DFT results

6H-SiC (P6_3mc) was studied in HSE06 hybrid DFT, where its computed smallest direct gap equals 4.125 eV. In experiments on SiC (3C, F-43m), the smallest direct gap is 6.0 eV (298 K).